Q: What does r²SCAN give for monoclinic LaCH [C2/m]?
A: The formation energy is -0.54 eV/atom.

Task: estimate the r²SCAN result for tetragonal CaZrH4 [P4/mmm].
Answer: formation energy -0.61 eV/atom

Task: estimate the r²SCAN result for orthorhombic Fe2Ge [Pbcm].
Answer: formation energy 0.04 eV/atom

Q: What does r²SCAN give for Mg3Cd [I4/mmm]?
A: The formation energy is -0.05 eV/atom.
When Mg3Cd (P63/mmc) is measured, the formation enthalpy is -22.6 kJ/mol, or -0.0586 eV/atom (298 K).

Task: estimate the r²SCAN result for orthorhombic Pa2Re3Al9 [Cmcm].
Answer: formation energy -0.35 eV/atom

Q: What does GGA-PBEsol give for Ag6CdZn [Fm-3m]?
A: The formation energy is -0.04 eV/atom.

Task: estimate the HSE06 result for orthorhombic Li2MgZnSb2 [Pmc21].
Answer: formation energy -0.51 eV/atom

Q: What does r²SCAN+rVV10 give for tetragonal ThTe2 [P4/nmm]?
A: The formation energy is -1.31 eV/atom.